Calculated properties

crystal & symmetry & method & V/N [Å³/atom] \\
\hline
intermetallic Zr₂CuAl₂ & P4/mbm, #127 & N12 & 18.1 \\